Calculations on an In atom (bonded to 6 O; 3.51 Å from the defect) at an O vacancy (charge +2; the missing O was bonded to 2 Ga and 1 Zn; nearest metals Ga at 2.3 Å, Zn at 2.6 Å, Ga at 3.0 Å, Ga at 3.4 Å and Zn at 3.4 Å) in amorphous-phase InGaZnO4 with LAK on r2SCAN geometries (remark: such values missed their lab check, which had only other elements; a learned potential made the glass) yield a quadrupole coupling C_Q of ¹¹⁵In of 187 MHz.